Calculated properties

| Formula | Space group | System | Functional | Result |
|---|---|---|---|---|
| C54 titanium disilicide | Fddd | neutral Ti vacancy (VTi), 36-atom simulation cell, Si-rich chemical potentials | MACE-MPA-0 (machine-learned potential) | energy of formation 1.8 eV |
| rhombohedral indium monoselenide | - | - | PET-MAD-S 1.6+D3(BJ) (machine-learned potential) | cell volume per atom 29 Å3/atom |